| crystal | case | method | remark | result |
|---|---|---|---|---|
| Cs adatom on a free-standing 1T-PtSe2 monolayer with a nearest-neighbour Se divacancy across the layer, one vacancy in the top and one in the bottom face | relaxed adsorption geometry | r2SCAN+rVV10 | - | Bader charge of Cs 0.86 e; Hirshfeld moment on Cs 0.01 μ_B; total spin moment M_tot 1 μ_B; shortest Cs–Pt interatomic distance 3.73 Å |
| Cs_i in amorphous La2O3 | defect charge +1, ensemble average over cells | r2SCAN | a learned potential made the glass; a saddle is unconfirmed | Bader charge of cesium (Cs) at the saddle point of the diffusion hop 0.77 e; transition-state total magnetic moment for migration 0.0 μ_B; shortest interatomic distance to Cs at the migration transition state 2.57 Å; saddle-point strain energy of the amorphous network during migration 2.66 eV |
| single Cs atom on Te-deficient freestanding monolayer 1H-MoTe2, one Te atom removed from the top surface | adsorbed from above | r2SCAN+rVV10 | - | Bader charge of Cs 0.83 e; Hirshfeld moment on Cs 0.01 μ_B; total spin moment M_tot 1 μ_B; shortest Cs–Te interatomic distance 3.90 Å; shortest Cs–Mo interatomic distance 4.20 Å |